Calculated properties

| compound | space group | system | method | remark | mean electron mass [electron masses] |
|---|---|---|---|---|---|
| Mg6SSe5 | P31m | - | DFT-PBEsol | - | 0.20 |
| ordered Sn1.5Si0.5GeN4 | Cm | - | DFT-PBEsol | - | 0.16 |
| Cl6FeFr2Na | Fm-3m | - | DFT-PBEsol | - | 2.98 |
| ordered Mg0.4Zn0.6S0.8Te0.2 | R3m | - | N12 | - | 0.20 |
| Al4NP3 | R3m | - | DFT-r2SCAN | - | 0.23 |
| Br2INa | P63/mmc | - | DFT-PBEsol | - | 0.40 |
| AuN2Se | P-1 | - | HSE06+D3(BJ) | doubtful | 0.81 |
| LaO6Y3 | R-3 | - | TM | - | 0.47 |
| MgSnSi2O6 | R3 | sheet, 3 layers | DFT (LDA) | - | 1.28 |
| ZrSSe | Pmn21 | sheet, 3 layers | r2SCAN+D3(BJ) | - | 0.71 |
| chalcopyrite BeGeN2 | - | - | DFT-PBEsol | doubtful | 0.37 |
| O6PtSrW | P312 | - | DFT (LDA) | - | 2.41 |